DFT results

compound, space group, system, theory, remark, result
NbPd2Al3, P4/mmm, -, PET-OMAD-S (machine-learned potential), -, shear modulus (Hill average) 51.98 GPa; Young's modulus (Hill average) 139.9 GPa; elastic constant C11 211.0 GPa; elastic constant C12 103.5 GPa; elastic constant C13 140.3 GPa; elastic constant C33 168.2 GPa
ordered Mg0.5Hg0.5S, P3m1, -, WC, -, volume 24 Å³ per atom
LiF, Fm-3m, "+1.6% biaxial strain in the (110) plane, other dimensions held", PBEsol, -, mean distance to the nearest neighbour 2.018 Å; shortest distance from Li to its first shell of neighbours 2.018 Å; longest distance from Li to its first shell of neighbours 2.034 Å
TaIr2Cu, I4/mmm, -, LDA, -, volume 14 Å³ per atom
BeZn3S2Se2, Amm2, -, GW (G0W0@r2SCAN), -, theoretical band gap 3.4 eV
InAlTe3, Cmc21, -, LDA, -, hole mass (harmonic mean over directions) 0.391 m_e; shear modulus (Hill average) 9.00 GPa; Young's modulus (Hill average) 24.53 GPa; Poisson's ratio (Hill average) 0.363
AsPTe3, P2/m, -, HSE12s, doubtful: it includes the strain energy of another functional's geometry, energy of mixing from As2Te3 and P2Te3 in the R-3m structure 7.277 meV/atom
CsNaPbF6, P312, -, PBEsol, doubtful, hole mass (harmonic mean over directions) 3.860 m_e
CsScS2, R3m, -, vdW-DF3-opt1, -, volume 25 Å³ per atom
Cd3HgSe3Te, P3m1, -, PBEsol, doubtful, lattice thermal conductivity along the c axis at 300 K 1.139 W/(m K)
BaSi6N8O, Imm2, -, HSE06+BSE, -, binding energy of the lowest direct exciton 0.574 eV; energy of the lowest bright exciton 5.180 eV; refractive index at 589 nm with excitons 2.105
RhPtAl2, I4/mmm, -, PBEsol, -, volume 14 Å³ per atom
MgScCu4, F-43m, "+2% uniaxial strain along [111], other dimensions held", PBEsol, -, lowest optical phonon at the zone centre (negative if imaginary) 114.0 cm⁻¹
YSc2GaN4, Cmmm, -, HSE06, -, theoretical smallest direct gap 1.556 eV
MgInZn2, Cmmm, -, r2SCAN, -, theoretical band gap 0.0 eV
GaB2NAs2, P3m1, -, HSE06, -, lattice constant a 3.319 Å; lattice constant c 8.189 Å; density 5.426 g/cm³; mean distance to the nearest neighbour 1.880 Å; shortest distance from N to its first shell of neighbours 1.562 Å; longest distance from N to its first shell of neighbours 1.562 Å